an isolated pair of neutral Se and Sn atoms, lowest electronic state found, relative to the separate atoms by scalar-relativistic LDA (remark: not checked against measurements) -> pair interaction energy at an interatomic distance of 1.3 Å 48.03 eV, pair interaction energy at an interatomic distance of 1.4 Å 29.91 eV, pair interaction energy at an interatomic distance of 1.5 Å 17.66 eV, pair interaction energy at an interatomic distance of 1.6 Å 9.309 eV, pair interaction energy at an interatomic distance of 1.8 Å -0.174 eV, pair interaction energy at an interatomic distance of 2 Å -4.231 eV
amorphous WO₃ slab with a surface OH density of 4.1 per nm², modeling the native oxide on tungsten, reaction O-H* + Ru(EtCp)(NC4H4) → O-Ru(EtCp)* + pyrrole (Ru(EtCp)(NC4H4) = (ethylcyclopentadienyl)(pyrrolyl)ruthenium), 1.46 nm² supercell, gas pressure 10 Pa by transition-state theory on rev-vdW-DF2//r2SCAN+rVV10 (remark: this method missed its lab check on sticking probabilities; one patch of a glass that a learned potential made) -> log₁₀ of the net reaction rate per surface site (s⁻¹) at 150 °C, side reactions ignored 4.2, log₁₀ of the net reaction rate per surface site (s⁻¹) at 250 °C, side reactions ignored 4.1, log₁₀ of the net reaction rate per surface site (s⁻¹) at 350 °C, side reactions ignored 3.9, log₁₀ of the net reaction rate per surface site (s⁻¹) at 450 °C, side reactions ignored 3.4